Calculated properties

| formula | space group | system | theory | remark | result |
|---|---|---|---|---|---|
| Al6CuPt | Pmmm, #47 | zinc substituting for aluminum (site 1 of 3), sublattice concentration 1/24 | r²SCAN | - | lattice constant a 2.787 Å; lattice constant b 5.561 Å; lattice constant c 7.703 Å; mean distance from the doped site to its 12 nearest neighbours 2.834 Å; change in volume per atom -0.261 % |
| Co2Pt4CuAl | Cm | (010) surface, 6.8 Å film | PBEsol | - | theoretical band gap 0.00 eV |
| Hf2S4Se2Sn | Cm, #8 | atomically thin sheet, 2 monolayers | mTASK | doubtful | electron affinity 4.89 eV |
| CdHfF6 | - | (001) film, about 8 Å thick | HSE12s | - | theoretical smallest direct gap 8.151 eV |
| Al2As3B(010) surface | Imm2, #44 | 11.4-Å-thick slab | r²SCAN | - | surface energy 1.09 J/m2 |
| BInP2 | P3m1, #156 | - | PBEsol | - | density of states within about 0.4 eV of the Fermi level 0.155 states/eV per atom |
| BaO6SnTi2 | P4mm, #99 | fluorine substituting for oxygen (site 4 of 4), sublattice concentration 1/24 | r2SCAN+D3(BJ) | doubtful: the moment doesn't fit the electron count, so bands are partly filled on this k-mesh | net spin moment of the cell 0.778 μB; largest spin moment on one atom 0.150 μB |
| S3Sb2 | - | neutral sulfur antisite on the antimony site (site 2 of 2) in a sheet, 30-atom host supercell, S-rich regime | HSE06 | doubtful: it includes the strain energy of another functional's geometry | formation energy 2.07 eV |
| AgAlCuTi(110) surface | P4mm, #99 | 8.0-Å-thick slab | r²SCAN | - | mean distance to the nearest neighbour 2.593 Å; distance between the film's outermost nuclei 6.060 Å; shortest distance between two atoms 2.444 Å |
| CaCu2Pt3 | P6/mmm, #191 | neutral calcium interstitial, 36-atom simulation cell, with respect to the elemental phases | SevenNet-l3i5 (machine-learned potential) | - | formation energy -0.41 eV |
| AlLaMgY(110) surface | F-43m, #216 | 5.3-Å-thick slab | v2-sregTM | - | work function 3.25 eV |
| Cd2Zn4S2TeSe3 | Cm | - | HSE06 | - | theoretical band gap 1.76 eV |
| SrB2C2 | P4/mbm | - | PET-OMat-S (machine-learned potential) | without LO-TO splitting | highest zone-center phonon frequency 1244 cm-1 |
| Au3BiMg2(101) surface | P4/mmm, #123 | 6.3-Å-thick slab | PBEsol | doubtful | density of states within about 0.2 eV of the Fermi level 0.406 states/eV per atom |
| Al3RuSn2Y3(10-10) surface | P-62m, #189 | 12.4-Å-thick slab | r2SCAN+SOC | doubtful: it includes the strain energy of another functional's geometry | surface energy 1.15 J/m2 |
| B2CaRh2 | Fddd, #70 | - | LDA | doubtful: it includes the strain energy of another functional's geometry | formation energy -0.61 eV/atom |
| Al4HfNi2Zn | I4/mmm, #139 | tantalum substituting for hafnium, sublattice concentration 1/4 | optB88-vdW | doubtful: it includes the strain energy of another functional's geometry | substitution energy 0.67 eV |
| BrSbSr2 | R-3m, #166 | - | PET-MAD-S 1.6 (machine-learned potential) | - | lowest optical phonon at the zone centre (negative if imaginary) 58.87 cm⁻¹ |
| TaAs | I41md | Zr substituting for Ta, 1 in 18 | HSE06 | - | theoretical gap between filled and empty levels 0.000 eV |
| AsMoP3Ta3 | Amm2, #38 | vanadium substituting for molybdenum, dopant: V, 16.7% | r²SCAN | - | lattice constant a 3.296 Å; lattice constant b 6.659 Å; lattice constant c 11.53 Å; mean distance from the doped site to its 6 nearest neighbours 2.484 Å; change in volume per atom -0.236 % |
| ordered Cd0.5Zn0.5SiP2 | I-4, #82 | mercury substituting for cadmium, sublattice concentration 1/5 | HSE06 | - | theoretical widest gap near the Fermi level 2.136 eV; theoretical gap between filled and empty levels 2.136 eV |
| Ge2NbSi2W(100) surface | C2/m, #12 | 12.2-Å-thick slab | r²SCAN | - | surface energy 1.74 J/m2 |
| AlCu2Pt(110) surface | F-43m, #216 | 6.3-Å-thick slab | EAM (force field) | - | surface energy 1.75 J/m2 |
| IrPd2Sn4(11-20) surface | R-3m, #166 | 10.5-Å-thick slab | r2SCAN+SOC | doubtful: it includes the strain energy of another functional's geometry | surface energy 1.04 J/m2 |